{"compound": "bixbyite In2O3", "space_group": "Ia-3", "system": "N incorporated on the O sublattice, charge 0, C1 symmetry, local vibrational mode: the only one, mainly a stretch of In-N", "method": "HSE06 at r2SCAN's lattice", "remark": "its lab check passed, but had no case like this; may lie within the host's longitudinal optical band", "ν_harm [1/cm]": 646}
{"compound": "diamond-cubic Ge", "system": "substitutional Co, energetically preferred configuration in each charge state", "method": "HSE06", "V_rel (q = -1, E_F = VBM) [Å^3]": -1.2, "charge-state -1 relaxation volume, Fermi level pinned to the conduction band edge [Å^3]": -9.3, "strain derivative of the defect formation energy, dE_f/dε, for biaxial tension in the (001) plane, q = -1, E_F at the VBM [meV/%]": 7, "rate of change of the formation energy with uniaxial-stress tensile strain along [110], q = -1, Fermi energy at the valence band edge, lowest value over orientations [meV/%]": -22, "formation energy change per unit tensile strain under [110] uniaxial stress, highest value over orientations, q = -1, E_F at the valence band maximum [meV/%]": 29}
{"compound": "amorphous porous organosilicate (SiCOH) with a 2:3 molar ratio of methyl groups to silicon (Si27C18O45H54 structural model)", "system": "reaction Si-O + H2 → Si-H + H-O of one molecule with one Si-O bond, breaking one 1.64 Å bond picked so that both TS and product lie low in energy, where the target Si bonds to 3 O and 1 C and the outgoing O has 2 bonds to Si meeting at 128°", "method": "PBE0-D3(BJ) on r2SCAN+rVV10 geometries", "remark": "the glass is a bond-switching model", "computed gamma-point energy gap of the simulation cell before exposure to the molecule [eV]": 7.82, "computed Γ-point electronic gap of the cell in the initial state (molecule in place, not yet reacted) [eV]": 7.84, "computed supercell bandgap at the Γ point in the transition state [eV]": 6.62, "computed cell bandgap at the Γ point after the reaction [eV]": 7.47}
{"compound": "dissociative ionization of gas-phase WSF by electron impact to give WS⁺ + F + 2e⁻", "method": "B2GP-PLYP-D3(BJ)//ωB97X-D3(BJ)", "remark": "not checked against measurements; spin-contaminated", "0 K thermochemical limit for the reaction [eV]": 13.47}